Within ωB97M-V/SMD//B3LYP-D4, the first transition state in the aqueous cleavage of the Si-O bond of Si(OH)3-OAs(OH)2 (a cluster model of arsenic-doped oxide) by HF2⁻ (3 further explicit waters, etchant at 1 mol/L, associative path; at this point: Si-F forms and H transfer) is found to have a Wiberg bond index (WBI) for the Si-O bond to the departing group of 0.72, a charge of the central Si in Knizia's intrinsic atomic orbital scheme of 1.89 e, an IAO-derived partial atomic charge on the O being displaced of -0.97 e and a WBI(Si–F, forming) of 0.20.

the first intermediate in the aqueous cleavage of the Si-O bond of Si(OSiH3)3-OH (a cluster model of SiO2) by HF with HCl (3 further explicit waters, etchant at 1 mol/L, its parts already together, associative path; at this point: adduct) was studied in ωB97M-V/SMD//B3LYP-D4, where its Wiberg bond index (WBI) for the Si-O bond to the departing group equals 0.62, its charge of the central Si in Knizia's intrinsic atomic orbital scheme equals 1.91 e, its IAO-derived partial atomic charge on the O being displaced equals -0.81 e and its Wiberg bond order of the new Si–F bond equals 0.48.

Within ωB97M-V/SMD//B3LYP-D4, the third intermediate in the aqueous cleavage of the Si-O bond of SiF3-OSi(OH)3 (a cluster model of SiO2) by HF with acetic acid (3 further explicit waters, etchant at 1 mol/L, its parts already together, associative path; at this point: adduct) is found to have a Wiberg bond index (WBI) for the Si-O bond to the departing group of 0.35, a charge of the central Si in Knizia's intrinsic atomic orbital scheme of 2.00 e and an IAO-derived partial atomic charge on the O being displaced of -0.84 e.

INT2 for Si–O cleavage by HF in the SiO2 cluster model Si(OSiH3)(OH)F-OSiH3 in aqueous solution (3 further explicit waters, etchant at 1 mol/L, associative path; at this point: adduct) was studied in ωB97M-V/SMD//B3LYP-D4, where its Wiberg bond index (WBI) for the Si-O bond to the departing group equals 0.41, its charge of the central Si in Knizia's intrinsic atomic orbital scheme equals 1.98 e and its IAO-derived partial atomic charge on the O being displaced equals -0.85 e.

Within ωB97M-V/SMD//B3LYP-D4, the second intermediate in the aqueous cleavage of the Si-O bond of Si(OH)2-O in the ring Si(OH)2O(Si(OH)2O)3 (a cluster model of SiO2) by HF2⁻ (3 further explicit waters, etchant at 1 mol/L, associative path; at this point: adduct) is found to have a Wiberg bond index (WBI) for the Si-O bond to the departing group of 0.49, a charge of the central Si in Knizia's intrinsic atomic orbital scheme of 1.91 e, an IAO-derived partial atomic charge on the O being displaced of -0.99 e and a Wiberg bond order of the new Si–F bond of 0.45.

the first intermediate in the aqueous cleavage of the Si-O bond of Si(OH)3-OC2H5 (a cluster model of deposited SiO2) by HF2⁻ (3 further explicit waters, etchant at 1 mol/L, associative path; at this point: adduct) was studied in ωB97M-V/SMD//B3LYP-D4, where its Wiberg bond index (WBI) for the Si-O bond to the departing group equals 0.54, its charge of the central Si in Knizia's intrinsic atomic orbital scheme equals 1.90 e, its IAO-derived partial atomic charge on the O being displaced equals -0.74 e and its Wiberg bond order of the new Si–F bond equals 0.47.

the first intermediate in the aqueous cleavage of the Si-O bond of Si(OSiH3)2F-OSiH3 (a cluster model of SiO2) by H2O2 (keeping its O-O bond) (3 further explicit waters, etchant at 1 mol/L, associative path; at this point: adduct) was studied in ωB97M-V/SMD//B3LYP-D4, where its Wiberg bond index (WBI) for the Si-O bond to the departing group equals 0.69, its charge of the central Si in Knizia's intrinsic atomic orbital scheme equals 1.89 e and its IAO-derived partial atomic charge on the O being displaced equals -1.01 e.

the second intermediate in the aqueous cleavage of the Si-O bond of Si-OH at a corner of the cage Si4O6, whose other corners bear H (a cluster model of SiO2) by HF2⁻ (3 further explicit waters, etchant at 1 mol/L, associative path; at this point: adduct) was studied in ωB97M-V/SMD//B3LYP-D4, where its Wiberg bond index (WBI) for the Si-O bond to the departing group equals 0.49, its charge of the central Si in Knizia's intrinsic atomic orbital scheme equals 1.85 e, its IAO-derived partial atomic charge on the O being displaced equals -0.77 e and its Wiberg bond order of the new Si–F bond equals 0.51.

the first transition state in the aqueous cleavage of the Si-O bond of Si(OSiH3)2F-OSiH3 (a cluster model of SiO2) by water (helped by NH4⁺) (3 further explicit waters, etchant at 1 mol/L, associative path; at this point: Si-O forms) was studied in ωB97M-V/SMD//B3LYP-D4, where its Wiberg bond index (WBI) for the Si-O bond to the departing group equals 0.70, its charge of the central Si in Knizia's intrinsic atomic orbital scheme equals 1.95 e, its IAO-derived partial atomic charge on the O being displaced equals -1.01 e and its WBI(Si–O, forming) equals 0.21.

the first transition state in the aqueous cleavage of the Si-O bond of Si(OH)2F-OSiH3 (a cluster model of SiO2) by acid hydrolysis with H3O⁺ (no further explicit waters, etchant at 1 mol/L, associative path; at this point: Si-O forms and H transfer) was studied in ωB97M-V/SMD//B3LYP-D4, where its Wiberg bond index (WBI) for the Si-O bond to the departing group equals 0.51, its charge of the central Si in Knizia's intrinsic atomic orbital scheme equals 1.99 e, its IAO-derived partial atomic charge on the O being displaced equals -0.80 e and its WBI(Si–O, forming) equals 0.23.

the first intermediate in the aqueous cleavage of the Si-O bond of Si(OSiH3)2(OH)-OSiH3 (a cluster model of SiO2) by HF with HCl (3 further explicit waters, etchant at 1 mol/L, its parts already together, associative path; at this point: adduct) was studied in ωB97M-V/SMD//B3LYP-D4, where its Wiberg bond index (WBI) for the Si-O bond to the departing group equals 0.71, its charge of the central Si in Knizia's intrinsic atomic orbital scheme equals 1.91 e, its IAO-derived partial atomic charge on the O being displaced equals -1.01 e and its Wiberg bond order of the new Si–F bond equals 0.49.

Within ωB97M-V/SMD//B3LYP-D4, the first transition state in the aqueous cleavage of the Si-O bond of Si(CH3)2(OH)-OH (a cluster model of a low-k organosilicate) by HF2⁻ (3 further explicit waters, etchant at 1 mol/L, associative path; at this point: Si-F forms and H transfer) is found to have a Wiberg bond index (WBI) for the Si-O bond to the departing group of 0.58, a charge of the central Si in Knizia's intrinsic atomic orbital scheme of 1.70 e, an IAO-derived partial atomic charge on the O being displaced of -0.83 e and a WBI(Si–F, forming) of 0.18.

Within ωB97M-V/SMD//B3LYP-D4, the intermediate in the aqueous cleavage of the Si-O bond of Si(OH)3-OPO(OH)2 (a cluster model of phosphosilicate glass) by F⁻ (3 further explicit waters, etchant at 1 mol/L, associative path; at this point: adduct) is found to have a Wiberg bond index (WBI) for the Si-O bond to the departing group of 0.48, a charge of the central Si in Knizia's intrinsic atomic orbital scheme of 1.91 e, an IAO-derived partial atomic charge on the O being displaced of -1.00 e and a Wiberg bond order of the new Si–F bond of 0.49.

Within ωB97M-V/SMD//B3LYP-D4, the first transition state in the aqueous cleavage of the Si-O bond of Si(OH)3-OHf(OH)3 (a cluster model of a silicate of Hf) by acid hydrolysis with H3O⁺ (3 further explicit waters, etchant at 1 mol/L, associative path; at this point: Si-O forms) is found to have a Wiberg bond index (WBI) for the Si-O bond to the departing group of 0.62, a charge of the central Si in Knizia's intrinsic atomic orbital scheme of 1.91 e, an IAO-derived partial atomic charge on the O being displaced of -0.83 e and a WBI(Si–O, forming) of 0.25.

the first intermediate in the aqueous cleavage of the Si-O bond of Si(OH)3-OSi(OH)3 (a cluster model of SiO2) by water (helped by acetic acid) (3 further explicit waters, etchant at 1 mol/L, associative path; at this point: adduct) was studied in ωB97M-V/SMD//B3LYP-D4, where its Wiberg bond index (WBI) for the Si-O bond to the departing group equals 0.49, its charge of the central Si in Knizia's intrinsic atomic orbital scheme equals 1.87 e and its IAO-derived partial atomic charge on the O being displaced equals -1.00 e.

Within ωB97M-V/SMD//B3LYP-D4, the first transition state in the aqueous cleavage of the Si-O bond of Si(OH)3-OHf(OH)3 (a cluster model of a silicate of Hf) by HF (3 further explicit waters, etchant at 1 mol/L, associative path; at this point: Si-F forms) is found to have a Wiberg bond index (WBI) for the Si-O bond to the departing group of 0.77, a charge of the central Si in Knizia's intrinsic atomic orbital scheme of 1.88 e, an IAO-derived partial atomic charge on the O being displaced of -0.97 e and a WBI(Si–F, forming) of 0.27.